Calculated properties

[HSE06 on r2SCAN geometries] a-InGaZnO₄ at a low density of 4.75 g/cm³, O atom (bonded to 1 Ga and 3 Zn; 2.97 Å from the defect) at an O vacancy (charge +2; the missing O was bonded to 1 In, 1 Ga and 1 Zn; nearest metals In at 2.3 Å, Zn at 2.4 Å, Ga at 2.7 Å, Zn at 2.9 Å and Zn at 3.5 Å) (remark: such values missed their lab check; a learned potential made the glass; includes a lasting rearrangement of the glass): quadrupole coupling C_Q of ¹⁷O = -1.70 MHz
[B2GP-PLYP-D3(BJ)//ωB97X-D3(BJ)] gaseous Ni(iPr-amd), name: (N,N'-diisopropylacetamidinato)nickel (remark: not checked against measurements; lacks the spin-orbit correction; an electronic state is unsure; not a one-electron transition, so may not be a spectrum's first strong band): anion vertical detachment energy (the anion is rearranged) = 1.40 eV
[HSE] N_O in amorphous Ga-Zn oxide (Ga:Zn = 1:2), O site originally coordinated by four Zn atoms at 1.95, 1.97, 2.00 and 2.02 Å (remark: a learned potential made the glass; not checked against measurements, and a related check on crystals missed; a single hole may be bound too weakly; one site in one model): effective correlation energy U = 0.66 eV
[TASK] CuNi₂Ti in Pmmn, a < b setting (remark: not checked against measurements): Fermi surface area summed over both spins = 25.9 Å⁻², mean Fermi velocity = 4.58 ×10⁵ m/s, density of states at the Fermi level = 0.463 states/(eV atom)
[r2SCAN+rVV10//rev-vdW-DF2] reaction MoHCp(CO)* → MoCp(CO)* + H* on Mo(110) (remark: this method puts whole depositions too far uphill; close to its periodic image, so may depend on the cell's size): reaction energy (each species adsorbed separately) = 0.08 eV
[CCSD(T)//ωB97X-D3(BJ)] gas-phase silylation reaction MoO₂I₂ + SiH₄ → MoO₂(SiH₃)I + HI (remark: not checked against measurements; a species has a lower, rearranged form): reaction enthalpy at 298 K = 118.4 kJ/mol
[transition-state theory on optB88-vdW//r2SCAN+rVV10] amorphous Al₂O₃ with 7.2 OH per 100 Å² of surface, MoO2Cl2 adsorbed on a full inhibitor layer of trichloro(propyl)silane (bound by Si(nPr)Cl3 + H* → SiC3H7Cl2* + HCl; 2.7 per nm²), less one molecule per cell,, 1.11 nm² surface unit cell, gas-phase pressure of 10 Pa (remark: not checked against measurements; one patch of a glass that a learned potential made; the slab has a lower form; with estimated vibrations): log10 of the equilibrium fractional coverage by the intact molecule, ignoring reactions (400 °C) = -5.8
[r²SCAN] GaN, Vac_Ga-Hᵢ pair, most stable configuration of each charge state (remark: not checked against measurements): lowest principal value of the elastic dipole (positive if it expands the crystal) (charge -2, Fermi level at the valence band top) = -0.9 eV, middle principal value of the elastic dipole (positive if it expands the crystal) (charge -2, Fermi level at the valence band top) = 1.0 eV, highest principal value of the elastic dipole (positive if it expands the crystal) (charge -2, Fermi level at the valence band top) = 6.3 eV
[r2SCAN+rVV10] W(110)-(2×1)-O (0.5 ML, threefold hollow sites), reaction BuSH → SBu* + H* (by S-H scission, with the H going to the surface's O; BuSH = butanethiol), 1.13 nm² surface unit cell: Bader charge of the reacting W atom at the transition state = 0.39 e, Bader charge of the reacting O atom at the transition state = -1.18 e, Bader charge of the reacting S atom at the transition state = -0.42 e, Bader charge of the reacting H atom at the transition state = 0.38 e
[scalar-relativistic r2SCAN] neutral Cr atom interacting with a neutral Hg atom in vacuum, spin-polarized (unrestricted), lowest state found: net number of unpaired spins (0.7 Å apart) = 2, net number of unpaired spins (0.8 Å apart) = 2, net number of unpaired spins (0.9 Å apart) = 2, net number of unpaired spins (1 Å apart) = 2, net number of unpaired spins (1.1 Å apart) = 2, net number of unpaired spins (1.2 Å apart) = 4
[RPBE on rescaled rev-vdW-DF2 geometries] Ag in place of one Co atom 3.0 Å below the Co/Si-terminated CoSi(100) surface (remark: the same calculation in rev-vdW-DF2 missed its lab check on pure metals; the clean slab may be magnetic): substitution energy (Ag taken from solid Ag, Co returned to ferromagnetic solid Co) = 2.64 eV
[rev-vdW-DF2] Si-terminated (210) surface of HfSi (indexed with b < c < a) with a layer of adsorbed N atoms, 1.07 nm² surface supercell (remark: not checked against measurements; the surface itself rearranges; may be far too high, as forms that rebuild the surface were set aside): mean formation energy per adsorbate (15.9 per nm², against N2(g)) = -1.18 eV, mean formation energy per adsorbate (16.8 per nm², against N2(g)) = -1.11 eV
[GGA-PBEsol] lone Ti ad-atom on Pt(111) (remark: the same calculation in r2SCAN+rVV10 missed its lab check on barriers): hopping diffusion barrier in the easiest direction = 0.263 eV
[rev-vdW-DF2] reaction Ir(EtCp)(CO)* → Ir(EtCp)* + CO* on Ir(111) (remark: this method missed its lab check): activation barrier from the adsorbed reactant = 0.07 eV
[GGA-PBEsol] (213̄3) twin boundary in A3 Ru (remark: the same calculation in r2SCAN missed its lab check): grain boundary energy = 2.039 J/m²
[HSE06-D3(BJ)//r2SCAN+rVV10 with a CCSD(T) cluster correction] SiO₂ (amorphous, OH surface density 4.1/nm²), etch step (*O)3SiCl + HCl(g) + H2O(g) → (*O)2SiCl2 + *OH + H2O(g) (HCl breaking the Si-O back bond, with H2O as the proton's relay), Si site with initial Si-O bond lengths of 1.60, 1.62 and 1.64 Å and Si-Cl of 2.04 Å, cleavage of the 1.64 Å bond, 1.45 nm² surface cell (remark: not checked against measurements; one patch of a glass that a learned potential made; one site of one small amorphous model; the reference surface relaxed to a lower form; the surface is metastable, as it has a lower form): co-adsorption energy of both molecules before reaction (negative if bound) = -0.88 eV, reaction energy (from the separated reactants to the separated products) = -0.79 eV, reaction energy (from the separated reactants to the adsorbed products, before desorption) = -1.51 eV, desorption energy of the gaseous product = 0.72 eV
[B2GP-PLYP-D3(BJ)//ωB97X-D3(BJ)] the gas-phase ion-pair formation e⁻ + MoO2(OEt) → MoO(OEt)⁺ + O⁻ + e⁻ (remark: not checked against measurements): thermochemical threshold energy at 0 K = 12.66 eV
[r2SCAN+rVV10] hydroxylated wurtzite ZnO(10-10), with 3.0 terminal OH, 3.0 bridging OH and 3.0 H2O per nm², band of the symmetric O-H stretch of hydrogen-bonded OH2 bonded to Zn (4 modes per cell), 1.3 nm² cell (remark: such values missed their lab check in r2SCAN+rVV10; rough for a hydrogen-bonded group): anharmonic wavenumber (Morse estimate) = 2721 cm-1
[r2SCAN+rVV10//rev-vdW-DF2] the reaction cyclo[C(CHCH3)CHCHCHCH]* + O* → cyclo[C(CHCH2)CHCHCHCH]* + OH* on Ni(111) (remark: the same calculation in rev-vdW-DF2 missed its lab check): activation barrier from the separately adsorbed reactants = 0.89 eV
[r2SCAN ΔSCF on r2SCAN+rVV10 geometries] bare RuAl(110), surface Al atom (bonded to 6 Ru and 2 Al, and to W of the adsorbate; 0.3 Å below the adsorbate-free surface's top heavy atom) beside intact adsorbed WCl5, coverage 1.00 per nm² (remark: its lab check passed, but had no case like this; at best metastable, as a reacted form is lower; may include a change of magnetic state): core-level Al 2p3/2 binding-energy shift (relative to the substrate's own line) = -0.23 eV, final-state (screening) part of the Al 2p3/2 shift (relative to the substrate's own line) = -0.11 eV
[r2SCAN-D4/SMD//B3LYP-D4 with no outer waters] aqueous conversion of [YF4(H2O)3]⁻ (distorted capped trigonal prismatic, singlet) to [YF4(H2O)]⁻ (trigonal bipyramidal, singlet), balancing H2O in the liquid state (remark: not checked against measurements): standard Gibbs energy change at 25 °C = -1.9 kJ/mol
[scalar-relativistic Hartree-Fock] an isolated pair of neutral Si and I atoms, lowest electronic state found, relative to the separate atoms (remark: not checked against measurements): interaction energy (0.6 Å apart) = 833.6 eV, interaction energy (0.7 Å apart) = 510.0 eV, interaction energy (0.8 Å apart) = 315.8 eV, interaction energy (0.9 Å apart) = 203.3 eV, interaction energy (1 Å apart) = 136.4 eV, interaction energy (1.1 Å apart) = 94.25 eV
[HSE06 on r2SCAN geometries] a-In-Ga-O (cation ratio In:Ga = 3:1), H atom (of a hydroxyl; nearest O at 0.989 and 1.84 Å; its O has In at 2.23 Å (which has 6 O), In at 2.25 Å (6 O), In at 2.36 Å (6 O)) at interstitial H (charge +1; as a hydroxyl; nearest metals In at 2.6 Å, In at 2.7 Å, In at 2.8 Å, In at 2.9 Å and In at 3.0 Å) (remark: such values missed their lab check, which had only other elements; a learned potential made the glass; includes a lasting rearrangement of the glass): quadrupole coupling C_Q of ²H = 0.223 MHz, field-gradient asymmetry η = 0.03
[ωB97X-D3(BJ)] saddle point for the gas-phase Rh(CH₂CHCH₂)₃ + H₂O₂ → Rh(CH₂CHCH₂)₂(OOH) + CH₃CHCH₂ protonolysis reaction, along the singlet reaction coordinate: magnitude of the imaginary frequency = 1266 cm-1, total Hirshfeld charge on the first reactant's atoms = 0.10 e